Computed values

Within DFT (r2SCAN), the neutral Vac_Si defect (site 8 of 8) in SnSi₈C (P1) (30-atom simulation cell) is found to have a largest shift of a host atom of 0.787 Å.

The neutral Hᵢ defect in copper rhodium fluoride (CuRhF₆) (R3̄) (32-atom simulation cell) was studied in DFT (r2SCAN), where its largest shift of a host atom equals 0.268 Å.

A neutral B interstitial in Pt2Cu3Al4 (P2/m) (36-atom cell) was studied in DFT (r2SCAN), where its largest shift of a host atom equals 0.282 Å.

Within DFT (r2SCAN), the neutral Hᵢ defect in TaRh₂Ni intermetallic (P4/mmm) (32-atom simulation cell) is found to have a largest shift of a host atom of 0.025 Å.

Within DFT (r2SCAN), the neutral Vac_Mg defect in Mg₂Au₄AgAl intermetallic (R3̄m) (32-atom simulation cell) is found to have a largest shift of a host atom of 0.449 Å.

Within DFT (r2SCAN), the neutral Oᵢ defect in SrAsH (R3m) (48-atom simulation cell) is found to have a largest shift of a host atom of 1.667 Å.

Within DFT (r2SCAN), a neutral O vacancy (site 2 of 4) in NiAsO2 (P1) (32-atom cell) (remark: not the ground state) is found to have a largest shift of a host atom of 0.241 Å.

Within DFT (r2SCAN), a neutral N interstitial in Li4Ca3Si2N6 (C2/m) (30-atom cell) is found to have a largest shift of a host atom of 0.709 Å.

The neutral Oᵢ defect in Pd₃Cu₅ intermetallic (Cmmm) (32-atom simulation cell) was studied in DFT (r2SCAN), where its largest shift of a host atom equals 0.480 Å.

A neutral vanadium interstitial in niobium vanadium oxide (NbVO₅) (P4/nmm) (28-atom simulation cell) was studied in DFT (r2SCAN), where its largest shift of a host atom equals 0.474 Å.

Within DFT (r2SCAN), a neutral H interstitial in Ti3CuZn2 (P4/mmm) (24-atom cell) is found to have a largest shift of a host atom of 0.082 Å.

The neutral Hᵢ defect in ordered Sn₀.₂₅Ge₀.₇₅Te (Pm) (32-atom simulation cell) was studied in r²SCAN+rVV10, where its largest shift of a host atom equals 0.668 Å.

Within DFT (r2SCAN), the neutral Vac_Zr defect in Zr₄FeGa intermetallic (P4/mcc) (24-atom simulation cell) is found to have a largest shift of a host atom of 0.484 Å.

Within DFT (r2SCAN), the neutral Sbᵢ defect in In₄Al₂P₅Sb (P1) (48-atom simulation cell) is found to have a largest shift of a host atom of 1.394 Å.

A neutral H interstitial in TiAl2 (Pmmn) (24-atom cell) was studied in DFT (r2SCAN), where its largest shift of a host atom equals 0.073 Å.

The neutral Hᵢ defect in zirconium copper gallium germanide (ZrCuGaGe) (P4/nmm) (32-atom simulation cell) was studied in DFT (r2SCAN), where its largest shift of a host atom equals 0.135 Å.

Within DFT (r2SCAN), the neutral Bᵢ defect in strontium palladium antimonide (SrPdSb) (P6₃/mmc) (24-atom simulation cell) is found to have a largest shift of a host atom of 1.550 Å.

Within DFT (r2SCAN), the neutral Liᵢ defect in Ga₃Al₅N₇As (Cm) (32-atom simulation cell) is found to have a largest shift of a host atom of 0.208 Å.

Within DFT (r2SCAN), a neutral Sn-on-Se antisite in Sn4SeTe3 (P2/c) (32-atom cell) (remark: doubtful: the cells may differ in a second way, such as a distortion that only some of them made, so their differences needn't come from the stated change) is found to have a largest shift of a host atom of 0.183 Å.

A neutral N interstitial in InGa6N7 (R3) (28-atom cell) was studied in DFT (r2SCAN), where its largest shift of a host atom equals 0.619 Å.

Within DFT (r2SCAN), the neutral Oᵢ defect in titanium silver fluoride (TiAgF₆) (P1̄) (32-atom simulation cell) is found to have a largest shift of a host atom of 1.191 Å.

Within hybrid DFT (HSE06), the neutral Sᵢ defect in K₂HSBr (P2₁/m) (40-atom simulation cell) is found to have a largest shift of a host atom of 0.854 Å.

Within DFT (r2SCAN), the neutral Pdᵢ defect in rubidium palladium selenide (Rb₂PdSe₂) (Immm) (35-atom simulation cell) is found to have a largest shift of a host atom of 0.697 Å.

The neutral Yᵢ defect in Y₈NSe₃S₃ (R3̄m) (30-atom simulation cell) was studied in DFT (r2SCAN), where its largest shift of a host atom equals 0.340 Å.

Within DFT (PBEsol), a neutral As vacancy in In3AsSb2 (P1) (36-atom cell) is found to have a largest shift of a host atom of 2.441 Å.

The neutral Rhᵢ defect in La₄Rh₃ intermetallic (I4̄3d) (28-atom simulation cell) was studied in DFT (r2SCAN), where its largest shift of a host atom equals 1.254 Å.

The neutral Fᵢ defect in CdCoC₂O₆ (R3̄) (40-atom simulation cell) was studied in DFT (PBEsol), where its largest shift of a host atom equals 1.322 Å.

Within DFT (r2SCAN), the neutral Vac_Zn defect in CaZn intermetallic (Cmcm) (24-atom simulation cell) is found to have a largest shift of a host atom of 0.126 Å.

Within DFT (r2SCAN), a neutral Mg-on-Ir antisite in Mg3ZrIr4 (P4/mmm) (32-atom cell) is found to have a largest shift of a host atom of 0.101 Å.

Within DFT (r2SCAN), the neutral Inᵢ defect in indium gallium aluminum sulfide (InGa₂AlS₆) (C2/c) (40-atom simulation cell) is found to have a largest shift of a host atom of 2.217 Å.

The neutral Nᵢ defect in Ta₄Rh₃ intermetallic (P6/mmm) (28-atom simulation cell) was studied in DFT (r2SCAN), where its largest shift of a host atom equals 0.173 Å.

The neutral Hᵢ defect in Co₈Ni intermetallic (I4/mmm) (27-atom simulation cell) was studied in DFT (PBEsol), where its largest shift of a host atom equals 0.038 Å.